Calculated properties

Calculations on TbReB$_4$ (Pbam) with r2SCAN meta-GGA yield an average volume of terbium atoms by Bader partitioning of 13.8 Å³, an average volume of rhenium atoms by Bader partitioning of 14.5 Å³ and an average volume of boron atoms by Bader partitioning of 8.5 Å³.